When Pb2TiO6 (space group P2/c) is calculated with r2SCAN+rVV10, the formation energy is -1.81 eV per atom.
When Ti$_{4}$CO$_{2}$ (space group #65) is calculated with r2SCAN+rVV10, the volume is 10.8 Å³ per atom.
We ran r2SCAN+rVV10 on Hg$_{4}$AgSbTe$_{3}$ (space group #215) and found that its formation energy is -0.02 eV per atom.
We ran r2SCAN+U on copper technetium oxide (Cu$_{2}$TcO$_{3}$) (space group #12) and found that its volume is 12.1 Å³ per atom.
When strontium lanthanum tantalum oxide (Sr$_{2}$LaTaO$_{6}$) (space group #4) is calculated with DFT (r2SCAN), the bulk modulus is 127 GPa.
We ran DFT (r2SCAN) on K2GeSi3O9 (space group P63/m) and found that its calculated least direct gap is 5.47 eV.
We ran r2SCAN+U on copper iron hafnium oxide (CuFeHf$_{2}$O$_{6}$) (space group #162) and found that its volume is 12.8 Å³ per atom.
When Li3YMn2Zr2N6 (space group Cm) is calculated with DFT (r2SCAN), the largest altermagnetic splitting is 0.24 eV, the mean altermagnetic splitting is 0.063 eV and the lead of the best altermagnetic order over the best other is 18.1 meV per magnetic atom.